compound & space group & method & result \\
\hline
LuSc(BO3)2 & R-3 & r2SCAN & theoretical density 5.28 g cm⁻³; signed distance to the hull of all other phases (positive above) 4 meV atom⁻¹; atomization energy per atom 7.08 eV atom⁻¹ \\
orthorhombic La3Zn2Ge2 & Immm & r2SCAN & theoretical density 6.44 g cm⁻³; signed distance to the hull of all other phases (positive above) 8 meV atom⁻¹; atomization energy per atom 3.98 eV atom⁻¹; density of states at the Fermi level 0.43 per eV per atom \\
monoclinic CuMn2O5 & C2/c & r²SCAN+U & theoretical density 5.44 g cm⁻³; signed distance to the hull of all other phases (positive above) 82 meV atom⁻¹ \\
rhombohedral Mg4Rh3Ag & R-3m & r2SCAN & theoretical density 6.96 g cm⁻³; signed distance to the hull of all other phases (positive above) 3 meV atom⁻¹; atomization energy per atom 3.70 eV atom⁻¹; density of states at the Fermi level 0.37 per eV per atom \\